Calculated properties

PBEsol gives As₂Mg₆PSb (space group No. 42) (remark: doubtful) a static dielectric constant of 14.4.